Computed values

compound & space group & system & functional & formation enthalpy [eV atom⁻¹] \\
\hline
Al5BiP4 & R-3m & no spin & r2SCAN+rVV10 & -0.48 \\